{"compound": "4H-SiC", "system": "Ti-for-C substitution, 4H polytype, hexagonal (h) C site, charge +1, 1 unpaired electron, Ti relaxed off the site, like an interstitial beside a vacancy, no free-carrier scattering, averaged over directions", "method": "r²SCAN + T-matrix and Boltzmann transport", "remark": "this method missed its lab check on dopants that give free carriers; the defect's scattering is probably a little low; leaves out scattering by the defect's spin or reorientation; rough, as it's largely extrapolated to long waves", "lattice thermal conductivity at 300 K (1e21 defects/cm³) [W/(m K)]": 64.4}